DFT results

Task: estimate the r²SCAN result for In5P4As (I-4m2) (-1.5% biaxial strain in the (001) plane).
Answer: directional harmonic mean hole mass ⟨1/mh*⟩⁻¹ 0.145 m0, strain energy Es 3.589 meV atom⁻¹ and mean biaxial stress (tension positive) -1.419 GPa

Task: estimate the LDA result for CuPt-ordered In₀.₅Al₀.₅P.
Answer: directional harmonic mean hole mass ⟨1/mh*⟩⁻¹ 0.242 m0

Q: What does LDA give for ScTaCl8 (P2) (remark: doubtful)?
A: The directional harmonic mean hole mass ⟨1/mh*⟩⁻¹ is 2.071 m0.

Task: estimate the r2SCAN+rVV10 result for orthorhombic Bi₂Se₃ (Pnma, No. 62) (at 6 GPa).
Answer: directional harmonic mean hole mass ⟨1/mh*⟩⁻¹ 0.489 m0
Experiment gives Bi2Se3 (R-3m) at ambient pressure a hole mass of 0.12 m_e.

Q: What does vdW-DF-C09 give for trigonal WMoS₂Se₂ (P3m1, No. 156) (+1.5% biaxial strain in the (0001) plane)?
A: The directional harmonic mean hole mass ⟨1/mh*⟩⁻¹ is 0.691 m0.

Task: estimate the LDA result for monoclinic ordered Zr₀.₂₅Ti₀.₇₅O₂ (Cm, No. 8) (+0.8% biaxial strain in the (100) plane) (remark: doubtful).
Answer: directional harmonic mean hole mass ⟨1/mh*⟩⁻¹ 3.639 m0

Q: What does PBEsol+D3(BJ) give for monoclinic ordered In₀.₇₅Al₀.₂₅N (Pm, No. 6)?
A: The directional harmonic mean hole mass ⟨1/mh*⟩⁻¹ is 0.198 m0.

Task: estimate the MS2 result for SnSi4C5 (I-4).
Answer: directional harmonic mean hole mass ⟨1/mh*⟩⁻¹ 0.492 m0

Task: estimate the LDA result for trigonal Cd₂ZnBr₆ (P-3m1, No. 164) (remark: doubtful).
Answer: directional harmonic mean hole mass ⟨1/mh*⟩⁻¹ 0.962 m0

Task: estimate the PBE result for monoclinic BaSnP₂O₈ (C2/m, No. 12) (+1.6% uniaxial strain along [001]) (remark: doubtful).
Answer: directional harmonic mean hole mass ⟨1/mh*⟩⁻¹ 2.513 m0

Task: estimate the LDA result for Li5PS4Cl2 (Amm2) (+1.5% uniaxial strain along [010], other dimensions held) (remark: doubtful).
Answer: directional harmonic mean hole mass ⟨1/mh*⟩⁻¹ 1.320 m0

Q: What does MS2 give for rhombohedral In₂GaAlO₆ (R3, No. 146)?
A: The directional harmonic mean hole mass ⟨1/mh*⟩⁻¹ is 1.899 m0.

Q: What does PBE+D3(BJ) give for monoclinic SnPtS₄ (P2/m, No. 10) (+1% biaxial strain in the (001) plane)?
A: The directional harmonic mean hole mass ⟨1/mh*⟩⁻¹ is 0.539 m0, the strain energy Es is 1.224 meV atom⁻¹ and the mean biaxial stress (tension positive) is 1.048 GPa.

Q: What does PBE give for hexagonal HfSiC₂ (P6₃mc, No. 186)?
A: The directional harmonic mean hole mass ⟨1/mh*⟩⁻¹ is 0.415 m0.

Task: estimate the PBE result for orthorhombic Sc₂InGa₃N₆ (Amm2, No. 38).
Answer: directional harmonic mean hole mass ⟨1/mh*⟩⁻¹ 0.686 m0

Task: estimate the PBEsol result for zinc blende CdS (+1.5% biaxial strain in the (110) plane, other dimensions held).
Answer: directional harmonic mean hole mass ⟨1/mh*⟩⁻¹ 0.268 m0, strain energy Es 3.936 meV atom⁻¹ and mean biaxial stress (tension positive) 1.958 GPa
As measured, unstrained CdS (phase not stated) has a hole mass of 0.8 m_e (weighted average).

Q: What does r²SCAN give for rhombohedral Pb₄S₂SeTe (R3m, No. 160) (remark: doubtful)?
A: The directional harmonic mean hole mass ⟨1/mh*⟩⁻¹ is 0.157 m0.

Q: What does r²SCAN give for ZnAl6SiN8 (Pm)?
A: The directional harmonic mean hole mass ⟨1/mh*⟩⁻¹ is 1.230 m0.

Q: What does PBE+D3(BJ) give for tetragonal ordered LiCl₀.₈Br₀.₂ (I4/mmm, No. 139)?
A: The directional harmonic mean hole mass ⟨1/mh*⟩⁻¹ is 0.969 m0.

Q: What does PBE give for Mg2CdZnTe4 (R3m)?
A: The directional harmonic mean hole mass ⟨1/mh*⟩⁻¹ is 0.282 m0.

Q: What does PBEsol give for Ga2AlN3 (Cm) (+1.5% biaxial strain in the (001) plane)?
A: The directional harmonic mean hole mass ⟨1/mh*⟩⁻¹ is 0.552 m0, the strain energy Es is 5.335 meV atom⁻¹ and the mean biaxial stress (tension positive) is 5.171 GPa.

Task: estimate the LDA result for monoclinic Ge₈SSe₄Te₃ (Pm, No. 6) (+4.5% uniaxial strain along [010], other dimensions held).
Answer: directional harmonic mean hole mass ⟨1/mh*⟩⁻¹ 0.463 m0

Task: estimate the r²SCAN result for triclinic La₄LuSc₃O₁₂ (P-1, No. 2) (+1.5% shear strain between [010] and [100]).
Answer: directional harmonic mean hole mass ⟨1/mh*⟩⁻¹ 1.162 m0, strain energy Es 0.778 meV atom⁻¹ and tangential stress 1.217 GPa

Task: estimate the AM05 result for CrMoO6 (P21/m) (-2.25% biaxial strain in the (001) plane, other dimensions held).
Answer: directional harmonic mean hole mass ⟨1/mh*⟩⁻¹ 1.654 m0

Q: What does PBE give for tetragonal Sr₂TiSnO₆ (I4/m, No. 87) (on the lattice of Sr2HfSnO6) (remark: doubtful)?
A: The directional harmonic mean hole mass ⟨1/mh*⟩⁻¹ is 1.772 m0.

Task: estimate the PBE result for tetragonal CaSrTi₂O₆ (P4mm, No. 99) (remark: doubtful).
Answer: directional harmonic mean hole mass ⟨1/mh*⟩⁻¹ 1.458 m0

Task: estimate the r²SCAN result for monoclinic Ag₂PbO₂ (C2/c, No. 15) (remark: doubtful).
Answer: directional harmonic mean hole mass ⟨1/mh*⟩⁻¹ 1.031 m0

Q: What does LDA give for defect chalcopyrite HgGa₂Se₄ (+1.5% uniaxial strain along [001], other dimensions held)?
A: The directional harmonic mean hole mass ⟨1/mh*⟩⁻¹ is 0.202 m0.

Q: What does rev-vdW-DF2+U give for Cu2InGaO4 (P-3m1) (remark: doubtful)?
A: The directional harmonic mean hole mass ⟨1/mh*⟩⁻¹ is 2.386 m0.

Task: estimate the PBE result for orthorhombic Pb₂SnTiO₆ (Pmm2, No. 25) (+6.75% shear strain between [100] and [010]) (remark: doubtful).
Answer: directional harmonic mean hole mass ⟨1/mh*⟩⁻¹ 0.691 m0

Q: What does r²SCAN give for rhombohedral Ba₃AsPO₈ (R3m, No. 160) (+4.5% uniaxial strain along [0001])?
A: The directional harmonic mean hole mass ⟨1/mh*⟩⁻¹ is 2.908 m0 and the uniaxial stress σ (positive in tension) is 4.581 GPa.

Q: What does rev-vdW-DF2 give for Mo4SeTe7 (Pm) (-1.6% biaxial strain in the (001) plane) (remark: doubtful)?
A: The directional harmonic mean hole mass ⟨1/mh*⟩⁻¹ is 0.811 m0.